| compound | space group | system | theory | result |
|---|---|---|---|---|
| Nb3Te4S2 | C2/m, #12 | - | r2SCAN+rVV10 | theoretical density 6.35 g/cm3; formation energy ΔEcp relative to the most competing phases 58 meV per atom; cohesive energy of the solid 4.81 eV per atom; DOS at the Fermi level 0.30 per eV per atom |
| Hg17Be15Te32 | I-4 | no spin | HSEsol | theoretical density 7.19 g/cm3 |
| LiAuI4 | P2_1/c, #14 | - | r2SCAN+rVV10 | theoretical density 5.93 g/cm3; formation energy ΔEcp relative to the most competing phases -16 meV per atom; cohesive energy of the solid 2.38 eV per atom |
| CaZrGeO5 | P-1 | - | r²SCAN | theoretical density 4.43 g/cm3; formation energy ΔEcp relative to the most competing phases 10 meV per atom; cohesive energy of the solid 6.21 eV per atom |
| hafnium monochloride (HfCl) | R-3m, #166 | - | r2SCAN+rVV10 | theoretical density 8.19 g/cm3; formation energy ΔEcp relative to the most competing phases -128 meV per atom; cohesive energy of the solid 5.53 eV per atom; DOS at the Fermi level 0.18 per eV per atom |
| Y4AlSe3 | Pm-3m | - | r²SCAN | theoretical density 5.19 g/cm3; formation energy ΔEcp relative to the most competing phases 17 meV per atom; DOS at the Fermi level 0.30 per eV per atom |
| Y16SnC7S8 | P-1, #2 | - | HSE | theoretical density 4.94 g/cm3; formation energy ΔEcp relative to the most competing phases 85 meV per atom |
| HfZnGe2 | P4/nmm, #129 | - | r²SCAN | theoretical density 9.56 g/cm3; formation energy ΔEcp relative to the most competing phases 6 meV per atom; cohesive energy of the solid 4.25 eV per atom; DOS at the Fermi level 0.15 per eV per atom |
| monoclinic double perovskite Sr2HoTaO6 | - | - | GGA-PBEsol | theoretical density 7.42 g/cm3 |
| Ge3TeSe2 | P-3m1 | - | rev-vdW-DF2 | theoretical density 5.85 g/cm3 |
| KCoN | Pnma | no spin | r²SCAN | theoretical density 3.42 g/cm3; cohesive energy of the solid 3.46 eV per atom; DOS at the Fermi level 1.403 per eV per atom |
| CaNi3Ga2 | P6/mmm, #191 | - | r2SCAN+rVV10 | theoretical density 6.73 g/cm3; formation energy ΔEcp relative to the most competing phases -32 meV per atom; cohesive energy of the solid 4.29 eV per atom; DOS at the Fermi level 0.28 per eV per atom |